Task: estimate the r2SCAN result for Ag5 Au4 Zn2 (space group No. 10).
Answer: bulk modulus 110 GPa

Task: estimate the r2SCAN+rVV10 result for La4 Ni1 Sn8 (space group No. 25).
Answer: formation energy -0.7 eV/atom